formula  system  method  remark  result
gas-phase reaction Cd(OEt)2 → Cd(OH)(OEt) + C2H4  -  PBE0-D3(BJ)  not checked against measurements  ΔH_rxn at 298 K 65.0 kJ/mol; ΔrS(298 K, 1 bar) 168 J/(mol K)
gas-phase dissociative ionization e⁻ + SbMe2(NHMe) → SbMe(NHMe)⁺ + CH3 + 2 e⁻  -  B2GP-PLYP-D3(BJ)//ωB97X-D3(BJ)  not checked against measurements  thermodynamic energy threshold E_thr at 0 K 8.85 eV
amorphous In-Ga-Zn-O (In:Ga:Zn = 2:1:1)  In atom (bonded to 5 O; to 6 O without the defect; 3.25 Å from the defect) at interstitial H (charge -1; as H on metal; nearest metals In at 1.7 Å, In at 2.1 Å, Zn at 2.5 Å, In at 3.2 Å and In at 3.4 Å)  DFT-r2SCAN  such values missed their lab check, which had only other elements; a learned potential made the glass; usually not the lowest form at this charge; includes a lasting rearrangement of the glass  ¹¹⁵In C_Q -110 MHz; electric-field-gradient (EFG) asymmetry η 0.87
intermediate in the gas-phase ligand metathesis Al(CH₃)₂Cl + BH₃ → AlH(CH₃)Cl + BH₂CH₃  singlet, with both the old and the new bonds  r2SCAN-D4//ωB97X-D3(BJ)  not checked against measurements  H − H(separated reactants) at 298 K -137.1 kJ/mol
pseudomorphic Zn film on Mo(100)  -  DFT-PBEsol  the same calculation in r2SCAN+rVV10 missed its lab check on wetting  incremental formation energy per atom of layer 1 vs. unstrained bulk metal (negative values indicate wetting) -1.19 eV; formation energy per atom of monolayer 2 relative to the unstrained bulk metal 0.08 eV; formation energy per atom of monolayer 3 relative to the unstrained bulk metal 0.12 eV; energy per unit area to cover the bare substrate with one monolayer taken from the bulk metal -1.95 J/m2; binding energy per atom of the first monolayer relative to free atoms (positive = bound) 2.77 eV; energy per atom to bury the first monolayer beneath the top substrate layer 2.03 eV
hydroxylated monoclinic ZrO2(-111), with 4.5 bridging OH per nm², carrying the product of Mo(CO)6 → Mo(CO)5* + CO  reaction Mo(CO)5* + H2 → Mo(CO)5(H2) (which leaves the surface), 1.33 nm² cell, gas at 10 Pa  transition-state theory on ωB97M-V//r2SCAN+rVV10  not checked against measurements  Arrhenius activation energy of the surface reaction starting from the adsorbed state at 250 °C 0.96 eV; log10 of the rate constant from the adsorbed state in s⁻¹ at 250 °C 3.3; log10 of the back-reaction rate constant in s⁻¹ at 250 °C 9.4; −k_B d ln k_des/d(1/T) of the gaseous product at 250 °C 0.60 eV; log10 k_des (k_des in s⁻¹) for the gaseous product at 250 °C 12.4; log10 of the reaction probability per surface collision at 250 °C -9.6
gas-phase bond fission of BClI yielding BCl + I  -  ωB97M-V//ωB97X-D3(BJ)  not checked against measurements  BDE at 0 K 1.69 eV
InGaZnO₄ in the amorphous phase  O atom (bonded to 1 In, 1 Ga and 1 Zn; to 1 In, 2 Ga and 1 Zn without the defect; 2.74 Å from the defect) at an O vacancy (charge +2; the missing O was bonded to 1 Ga and 2 Zn; nearest metals Zn at 2.0 Å, Zn at 2.0 Å, Ga at 2.6 Å, Ga at 2.9 Å and In at 3.7 Å)  DFT-r2SCAN  such values missed their lab check; a learned potential made the glass; includes a lasting rearrangement of the glass  ¹⁷O C_Q 4.20 MHz; electric-field-gradient (EFG) asymmetry η 0.34
Si substituting for Co at the asymmetric 61.9° grain boundary (1 -5 5)/(-7 -1 1) (Σ17) in fluorite CoSi2  lowest arrangement found, 7.93 antisite atoms per nm²  DFT-PBEsol  not checked against measurements; a lower structure may exist; may depend on the cell's size  average segregation energy per antisite atom relative to a substitutional site in bulk CoSi₂ (negative if bound) -0.17 eV
aqueous conversion of [Ti(SO4)2(H2O)4] (pentagonal bipyramidal, singlet, ligand bound by 3 sulfuryl O) to [Ti(HSO4)2(OH)2(H2O)2] (octahedral, singlet, ligand bound by 2 sulfuryl O, protonated at sulfuryl O ×2)  balanced by liquid water; ligand, in any protonation state: sulfate  PBE0-D3(BJ)/SMD//B3LYP-D4 with no outer waters  not checked against measurements  standard ΔG at 25 °C -3.1 kJ/mol
amorphous oxide of In and Zn in the atomic ratio 1:1  In atom (with a share of the trapped electrons; neighbours O at 2.12, 2.13, 2.17, 2.23 and 2.28 Å; nearest metal Zn at 2.82 Å; 2.1 Å from the defect) at an O vacancy (charge 0; the missing O was bonded to 3 In and 1 Zn; nearest metals Zn at 1.9 Å, In at 2.1 Å, In at 2.2 Å, In at 2.7 Å and Zn at 3.3 Å)  HSE06 on r2SCAN geometries  such values missed their lab check, which had only other elements; a learned potential made the glass; the structure isn't a minimum in HSE06; it may ionize in a larger cell  ¹¹⁵In C_Q 116 MHz; electric-field-gradient (EFG) asymmetry η 0.47
amorphous oxide of Ga and Zn in the atomic ratio 5:1  Zn atom (bonded to 4 O; 3.59 Å from the defect) at an O vacancy (charge +2; the missing O was bonded to 3 Ga; nearest metals Ga at 2.3 Å, Ga at 2.3 Å, Ga at 2.6 Å, Ga at 2.8 Å and Ga at 3.5 Å)  LAK on r2SCAN geometries  such values missed their lab check; a learned potential made the glass; the sign means little, as η is near 1  ⁶⁷Zn quadrupolar coupling constant C_Q 37.0 MHz
isolated Nb atom on a suspended pristine 1H-WS₂ monolayer  at the transition state for passing through  r2SCAN+rVV10  -  normal distance to the central plane of the 2D layer 0.34 Å; Q_B(Nb) 1.39 e; atomic moment of niobium by Hirshfeld analysis 0.20 Bohr magnetons; total spin moment M_tot 1 Bohr magnetons; distance of closest approach between Nb and S atoms 2.32 Å; distance of closest approach between Nb and W atoms 2.52 Å
an adatom of Ti on free-standing monolayer 1T-PtS2  -  r2SCAN+rVV10  depends on the cell's size; the carrier is lower when delocalised; the same atoms are lower as another defect; such values missed their lab check  transition level ε(0/1-) measured from the VBM 2.64 eV; transition level ε(0/1-) measured down from the CBM -0.57 eV; defect level ε(0/-1) with respect to the vacuum level -4.04 eV
gallium- and lutetium-codoped wurtzite AlN, with 12.5% and 12.5% of cation sites occupied, respectively  stress-free, one quasi-random Al36Ga6Lu6N48 cell  r2SCAN+rVV10  -  mean Z*_⊥(N), perpendicular to c -2.61 e; Z*_33(N), mean, with axis 3 along c -2.76 e
2H-AlN  complex of a substitutional oxygen impurity at the nitrogen site and the hydrogen interstitial, charge 0, atom: O with 4 Al at 1.86 to 2.02 Å, part of the defect  HSE06 ΔSCF on r2SCAN geometries  such values missed their lab check  O 1s XPS chemical shift vs. O on the N site (q = +1) -1.05 eV